hexagonal Zr6FeAl2 in P-62m, Fe_Zr^{×} defect (13-fold site), 27-atom supercell, referenced to the pure elements / PET-OMat-S (machine-learned potential) / formation energy: 1.4 eV
MgIn2GeN4 in I-42m, Zn substituting for Mg, 1 in 4 / hybrid DFT (HSE06) / theoretical widest gap near the Fermi level: 1.889 eV / theoretical gap between filled and empty levels: 1.889 eV
ScCuAg4 in R3m / DFT (PBEsol) (remark: doubtful: the cell and its end members may not have kept one structure) / energy of mixing from ScCu5 and ScAg5 in the F-43m structure: 1.298 meV/atom
monoclinic NbWAl6(010) slab in C2/m, 3.9 Å thick layer / AM05 / work function: 4.0 eV
monoclinic RbGeFBr2 in P2_1/m / r²SCANh / theoretical widest gap near the Fermi level: 4.560 eV / theoretical gap between filled and empty levels: 4.560 eV
half-Heusler LiGaSi / hybrid DFT (HSE06) / theoretical band gap: 0.6 eV
tetragonal RhCu(101) slab in I4_1/amd, 9.9 Å thick layer / HSE12 / work function: 4.9 eV
BaAuAl6 in P4/mmm / MS1 / density of states within about 0.4 eV of the Fermi level: 0.253 states/eV per atom
Pt3Ag5 in P4/mmm / EAM (force field) / shear modulus (Hill average): 39.80 GPa / Young's modulus (Hill average): 108.2 GPa / elastic constant C11: 222.5 GPa / elastic constant C12: 88.43 GPa / elastic constant C13: 106.3 GPa / elastic constant C33: 135.2 GPa
orthorhombic Lu2Pt(010) slab in Pnma, 6.9 Å thick layer / DFT (r2SCAN) / density of states within about 0.4 eV of the Fermi level: 0.995 states/eV per atom
B1 NbC, Ag_Nb defect, 1 of 16 replaced / DFT (PBEsol) / substitution energy: 6.4 eV
Ca2Pt3PdSi4 in C222, neutral Pd-on-Pt antisite (4-fold site), 30-atom cell, from the pure elements / hybrid DFT (HSE06) (remark: doubtful: it includes the strain energy of another functional's geometry) / formation energy: 0.4 eV